Crystal & Space group & Case & Theory & Result \\
\hline
TiTaNbC3 & P3m1 & (11-20) surface, 7.7 Å film & r2SCAN & γ$_{surf}$ 3.5 J m⁻² \\
tetragonal HfCoNiSi$_{2}$(100) surface & I-4m2 & 7.4-Å-thick slab & PBE & electronic DOS in a window of about ±0.2 eV centered on the Fermi energy 0.728 states/eV per atom \\
Hf3NbN4 & Pm-3m & Se substituting for N (next to 4 Hf and 2 Nb), 12.5% Se & r2SCAN & a 4.620 Å; average distance from the impurity site to the 6 nearest atoms 2.508 Å; relative change in mean atomic volume 9.060 % \\
Ni3Sn4 & C2/m & (001) surface, 15.3 Å film & r2SCAN & electronic DOS in a window of about ±0.2 eV centered on the Fermi energy 0.551 states/eV per atom \\